When monoclinic Tl<sub>2</sub>Hg<sub>2</sub>Cd<sub>4</sub>Te<sub>7</sub> (#8) is calculated with a fit to the RPA's screening (on r2SCAN's bands), the inverse screening length is 1.12 Å⁻¹. When tetragonal MgS (#131) is calculated with a fit to the RPA's screening (on r2SCAN's bands), the inverse screening length is 1.17 Å⁻¹.